orthorhombic Na2Mg2SbAs [Pmma, orthorhombic], (110)-oriented surface, 4.5 Å thick film by HSE06 hybrid DFT → E_vac − E_VBM 4.06 eV
monoclinic titanium tin selenide (TiSnSe4) [P21/m, monoclinic], free-standing 2D crystal, 2 monolayers by r²SCAN+rVV10 → E_vac − E_VBM 5.81 eV
orthorhombic Cd2ZnS2Se [Imm2, orthorhombic], (010)-oriented surface, 6.2 Å thick film by HSE06@PBE → E_vac − E_VBM 6.30 eV
hexagonal SrIn2SbP [P63mc, hexagonal], (11-20)-oriented surface, 4.4 Å thick film by DFT (PBEsol) → E_vac − E_VBM 3.77 eV
silicon-I, (111)-oriented surface, hydrogen-terminated film, 18.8 Å thick by revPBE → E_vac − E_VBM 4.69 eV
trigonal gallium aluminum phosphide (GaAlP2) [P3m1, trigonal], (11-20)-oriented surface, 11.7 Å thick film by DFT (PBE) → E_vac − E_VBM 5.57 eV
MgTe [F-43m], (110) surface, 11.5 Å film by r2SCAN meta-GGA → E_vac − E_VBM 6.08 eV
alpha-gallium nitride, (10-10)-oriented surface, 8.3 Å thick film by DFT (PBE) → E_vac − E_VBM 5.66 eV; vs measured: GaN (P63mc): ionisation energy 7.5 eV (p-type; sum of electron affinity and band gap)
α-Na2MgPb, (10-10)-oriented surface, 4.5 Å thick film by TPSS → E_vac − E_VBM 2.58 eV
Li2NbBiO6 [R-3], (11-20) surface, 5.2 Å film by DFT (PBEsol) → E_vac − E_VBM 6.76 eV
tetragonal SnSiO4 [P-421m, tetragonal], (100)-oriented surface, 6.8 Å thick film by DFT-LDA → E_vac − E_VBM 7.81 eV
rhombohedral BiSbTe3 [R3m, rhombohedral], free-standing 2D crystal, 3 monolayers by r²SCAN+rVV10 (remark: doubtful) → E_vac − E_VBM 5.10 eV
InGaSeTe [P3m1], sheet, 3 layers by HSE06@PBE (remark: doubtful) → E_vac − E_VBM 5.60 eV
LaSH [P4/nmm], (100) surface, 8.1 Å film by DFT (PBE) → E_vac − E_VBM 4.16 eV
corundum-type rhodium(III) oxide, (0001)-oriented surface, 9.3 Å thick film by WC → E_vac − E_VBM 4.99 eV
orthorhombic PAsO4 [Pnma, orthorhombic], free-standing 2D crystal, 1L by PBEsol+D3(BJ) → E_vac − E_VBM 8.28 eV